Computed values

Calculations on Zr2PSe2 (C2/m) with HSE06+D3(BJ) yield a density of states within about 0.4 eV of the Fermi energy of 0.254 states/eV per atom and a frequency of the highest optical mode at Γ in the computed cell of 401.9 cm-1.